DFT results

compound & space group & functional & result \\
\hline
Li2TaNbO6 & P4mm & r2SCAN shifted to the HSE06 gap & direct optical absorption onset E$_{onset}$ at 1 μm⁻¹ 4.47 eV; theoretical blueshift of the absorption onset from the bandgap 0.91 eV; direct optical absorption onset E$_{onset}$ at 10 μm⁻¹ 5.42 eV; coefficient of direct absorption for 589 nm light 0.00 per μm; ideal solar conversion efficiency of a 0.5 micron thick PV cell without phonon-assisted absorption 0.0 % \\
ScNiBaS$_{3}$ & Cmcm, no. 63 & DFT-r2SCAN & maximum integrated spin magnetization within an atomic sphere 0.84 μB \\
Ni3Sn-type LaAl3 & P63/mmc & DFT-r2SCAN & unscreened plasma frequency 3.47 eV; rms electron group velocity at E$_{F}$ 5.34 ×10⁵ m/s; product of resistivity and mean free path 23.7 ×10⁻¹⁶ Ω m²; lowest plasma frequency ω$_{p}$ 2.70 eV; largest principal plasma frequency 4.64 eV; ρ × λ (best axis) 13.5 ×10⁻¹⁶ Ω m² \\
C3H6F3O3SSe2 & P-1 & r2SCAN+rVV10 & average Bader volume of C 9.2 Å³; average Bader volume of H 5.8 Å³; average Bader volume of O 17.6 Å³; average Bader volume of Se 24.7 Å³; average Bader volume of S 4.9 Å³; average Bader volume of F 15.2 Å³ \\